Calculated properties

Compound & System & Theory & Remark & O 1s XPS peak position on a binding-energy scale zeroed at the adsorbate-free surface's vacuum level and calibrated with one measured line [eV] & ΔEB(O 1s) relative to the substrate line [eV] \\
\hline
non-crystalline HfO2 carrying 6.7 OH per nm² of surface & surface O atom (bonded to Hf, and to Zr of the adsorbate; accepting an H bond from O; 1.3 Å below the adsorbate-free surface's top heavy atom) beside intact adsorbed ZrCl4, adsorbed at a surface density of 0.84 × 10¹⁴ per cm² & PBEsol ΔSCF on r2SCAN+rVV10 geometries & its lab check passed, but had no case like this; one small patch, and a learned potential made the glass; a bond of the surface opens & 534.82 & 0.31 \\
hydroxyl-terminated α-Al2O3(0001) at a bridging OH coverage of 15.3 nm⁻² & surface O atom (bonded to H and 2 Al, and to Ga of the adsorbate; donating 2 H bonds to O; level with the adsorbate-free surface's top heavy atom) beside intact adsorbed GaMe, adsorbed at a surface density of 0.73 × 10¹⁴ per cm² & HSE06 ΔSCF on r2SCAN+rVV10 geometries & its lab check passed, but had no case like this & 535.67 & 1.52 \\
amorphous SiO2 with 4.1 Si-CH3 per nm² & O atom (in OH; bonded to H, and to Si of the surface) of reacted OH (bonded to the surface, from which CH3 came loose), coverage 0.69 per nm² & HSE06 ΔSCF on r2SCAN+rVV10 geometries & its lab check passed, but had no case like this; one small patch, and a learned potential made the glass; other products may be lower & 537.72 & 0.44 \\